Al₅N₃P₂ (#166) was studied in PET-OMAD-S (machine-learned potential) (remark: without LO-TO splitting), where its highest zone-center phonon equals 687 cm⁻¹. full-Heusler AlCo₂Mn was studied in HISS, where its spin polarisation near the Fermi level equals -1.20 % and its largest spin moment on one atom equals 4.144 μB. TiTa2Sb (Ama2) was studied in PBEsol, where its volume equals 17.7 Å³ per atom. Al₂B₃N₄Sb (#44) was studied in PET-OMAD-S (machine-learned potential), where its formation energy equals -0.49 eV per atom. HfN₂STi (#107) ((001)-plane biaxial strain: +1%) was studied in HSE06, where its computed smallest direct gap equals 1.697 eV. Within r2SCAN, Ag₂GeS₂Te₂Zn (#42) is found to have a density of 5.413 g/cm³, a mean distance to the nearest neighbour of 2.442 Å, a lattice constant a of 7.915 Å, a lattice constant b of 8.431 Å, a lattice constant c of 12.38 Å and a mean distance from the Zn site to its 4 nearest neighbours of 2.539 Å. Within r2SCAN, 4H-SiC (P63mc) (-3.6% biaxial strain in the (0001) plane, other dimensions held) is found to have a mean distance to the nearest neighbour of 1.831 Å, a shortest distance from C to its first shell of neighbours of 1.830 Å and a longest distance from C to its first shell of neighbours of 1.872 Å. Within HSE06, Cd₄SSe₂Te (#115) (under 4 GPa) is found to have a lowest optical phonon at the zone centre (negative if imaginary) of 25.96 cm⁻¹.